{"formula": "ordered W₀.₂₅Mo₀.₇₅SSe", "sg": "Imm2, orthorhombic", "case": "vanadium replacing Mo (next to 3 S and 3 Se), 1/6 substitution", "xc": "r²SCAN+rVV10", "lattice constant a [Å]": 3.248, "lattice constant b [Å]": 25.41, "lattice constant c [Å]": 5.616, "mean distance from the doped site to its 6 nearest neighbours [Å]": 2.413, "change in volume per atom [%]": -0.892}
{"formula": "Pb5SSe2Te2", "sg": "C2/m", "case": "(010) surface, 4.4 Å film", "xc": "optPBE-vdW", "electron affinity [eV]": 3.56}
{"formula": "Co₇Ge (cobalt germanide)", "sg": "Pmm2, orthorhombic", "xc": "r²SCAN", "density of states within about 0.4 eV of the Fermi level [states/eV per atom]": 0.804, "spin polarisation near the Fermi level [%]": -63.62, "largest spin moment on one atom [μB]": 1.911}
{"formula": "HfTi₂AlN (hafnium titanium aluminum nitride)", "sg": "Cmcm, orthorhombic", "xc": "r²SCAN", "formation energy [eV/atom]": -1.08}
{"formula": "SrCu4Sn", "sg": "F-43m", "case": "Mn substituting for Cu, 1 in 16", "xc": "HSE", "remark": "doubtful: the moment doesn't fit the electron count, so bands are partly filled on this k-mesh", "calculated widest gap near the Fermi level [eV]": 0.224, "calculated gap between filled and empty levels [eV]": 0.000, "net spin moment of the cell [μB]": 5, "largest spin moment on one atom [μB]": 4.309}
{"formula": "ZnSnSb2", "sg": "I-42d", "case": "Ag substituting for Sn, 1 in 8", "xc": "GGA-PBEsol", "calculated gap between filled and empty levels [eV]": 0.000}
{"formula": "AlVO₄ (aluminum vanadium oxide)", "sg": "P2/c, monoclinic", "case": "Ge_Al, 1/4 substitution", "xc": "r²SCAN+D3(BJ)-ATM", "substitution energy [eV]": 3.83}
{"formula": "PbCd2Se3", "sg": "C2/c", "case": "neutral Cd vacancy (site 1 of 2), 36-atom cell, from the pure elements", "xc": "HSE", "remark": "doubtful: it includes the strain energy of another functional's geometry", "formation energy [eV]": 2.38}
{"formula": "CdCu₂O₃ (cadmium copper oxide)", "sg": "Pmmn, orthorhombic", "xc": "r²SCAN", "formation energy [eV/atom]": -0.88}
{"formula": "intermetallic ZrAg₅", "sg": "C2/m, monoclinic", "case": "Cu_Ag (next to 12 Ag), 1/30 substitution", "xc": "r²SCAN", "density of states within about 0.4 eV of the Fermi level [states/eV per atom]": 0.426}
{"formula": "Nb₂CSe₂", "sg": "P3̄m1, trigonal", "case": "Cᵢ×, 35-atom cell, μi = μi(pure element)", "xc": "rVV10", "formation energy [eV]": 3.27}
{"formula": "Ti₃Ta₂C₄ (titanium tantalum carbide)", "sg": "C2/m, monoclinic", "case": "(001) face, 19.6-Å-thick slab", "xc": "vdW-DF-C09", "density of states within about 0.2 eV of the Fermi level [states/eV per atom]": 0.462}
{"formula": "intermetallic Ti₂Pt₃", "sg": "Cmcm, orthorhombic", "xc": "rev-vdW-DF2", "remark": "doubtful: it includes the strain energy of another functional's geometry", "formation energy [eV/atom]": -0.96}
{"formula": "Na₂TcI₆ (sodium technetium iodide)", "sg": "R3̄, rhombohedral", "case": "Se_I, 1/24 substitution", "xc": "rVV10", "substitution energy [eV]": 0.65}
{"formula": "LiAg₂NbSe₄ (lithium silver niobium selenide)", "sg": "P4̄2m, tetragonal", "case": "V_Nb×, periodic cell with 32 atoms", "xc": "HSE12", "calculated widest gap near the Fermi level [eV]": 0.977, "net spin moment of the cell [μB]": 1, "largest spin moment on one atom [μB]": 0.116}
{"formula": "CoNiB", "sg": "Fdd2", "xc": "r²SCAN-L", "density of states within about 0.4 eV of the Fermi level [states/eV per atom]": 0.854}
{"formula": "BaRuO₄ (barium ruthenium oxide)", "sg": "P2₁/c, monoclinic", "xc": "PBEsol+DMFT", "largest lasting moment of a d shell in the paramagnet [μB]": 1.279, "largest instantaneous moment of a d shell [μB]": 1.954}
{"formula": "Hf₂CoN₂ (hafnium cobalt nitride)", "sg": "I4/mmm, tetragonal", "xc": "LDA", "density of states within about 0.2 eV of the Fermi level [states/eV per atom]": 0.353}
{"formula": "Mo₃MnGa₂C₂ (molybdenum manganese gallium carbide)", "sg": "P3m1, trigonal", "case": "(112̄0) face, 4.5-Å-thick slab", "xc": "HSE", "density of states within about 0.2 eV of the Fermi level [states/eV per atom]": 0.231, "spin polarisation near the Fermi level [%]": 42.67, "largest spin moment on one atom [μB]": 3.762}
{"formula": "(100) Ba₂InO₃Cl surface", "sg": "P4/nmm, tetragonal", "case": "10.5-Å-thick slab", "xc": "r²SCAN", "calculated band gap [eV]": 2.08}
{"formula": "intermetallic MgLa₅Sc₂", "sg": "I4mm, tetragonal", "case": "Sc_Mg×, 32-atom cell, μi = μi(pure element)", "xc": "r²SCAN", "formation energy [eV]": 0.25}
{"formula": "Ca5Ag", "sg": "C2/m", "xc": "vdW-DF3-opt2", "volume [Å³/atom]": 35.0}
{"formula": "ordered Sn₀.₂₅Ge₀.₇₅S₀.₂₅Te₀.₇₅", "sg": "Pm, monoclinic", "xc": "AM05", "remark": "doubtful: the gap is so narrow that the bands may be inverted", "hole mass (harmonic mean over directions) [m_e]": 0.065}
{"formula": "(101) intermetallic CaAu₄Ag₂ surface", "sg": "I4/mmm, tetragonal", "case": "12.8-Å-thick slab", "xc": "r²SCAN+SOC", "density of states within about 0.2 eV of the Fermi level [states/eV per atom]": 0.303}
{"formula": "PbTe₂ (lead telluride)", "sg": "Pa3̄, cubic", "xc": "HSE", "calculated smallest direct gap [eV]": 1.151}
{"formula": "Bi₂Sb₄STe₈", "sg": "Cm, monoclinic", "case": "2D sheet, 1 layer thick", "xc": "SCAN+rVV10", "remark": "doubtful: it includes the strain energy of another functional's geometry", "formation energy [eV/atom]": -0.07}
{"formula": "Sc2AlB3N6", "sg": "P31m", "xc": "RPA@r²SCAN", "remark": "doubtful: it includes the strain energy of another functional's geometry", "formation energy [eV/atom]": -0.80}
{"formula": "(101̄0) intermetallic ScZn₂ surface", "sg": "P6₃/mmc, hexagonal", "case": "13.5-Å-thick slab", "xc": "PET-OMAD-S (machine-learned potential)", "surface energy [J/m2]": 1.40}
{"formula": "ordered HfS₀.₄Se₁.₂Te₀.₄", "sg": "P3m1, trigonal", "case": "P_Te (site 1 of 2), 1/6 substitution", "xc": "MS-PBEl", "density of states within about 0.4 eV of the Fermi level [states/eV per atom]": 0.143}
{"formula": "SrRh2Ga2", "sg": "Cmme", "case": "Al substituting for Ga (4-fold site), 1 in 12", "xc": "HSE12", "density of states within about 0.4 eV of the Fermi level [states/eV per atom]": 0.292}
{"formula": "(100) ordered W₀.₇₅Mo₀.₂₅ surface", "sg": "P4/nmm, tetragonal", "case": "4.7-Å-thick slab", "xc": "HSE", "density of states within about 0.2 eV of the Fermi level [states/eV per atom]": 0.993}
{"formula": "C40 CrSi₂", "case": "Cl_Si, 1/18 substitution", "xc": "GGA-PBEsol", "substitution energy [eV]": 4.21}